Computed values

- CdSnSiO₅ (C2/c, monoclinic), -1.6% strain applied along the [001] axis: r2SCAN+SOC cell volume per atom 12.0 Å3/atom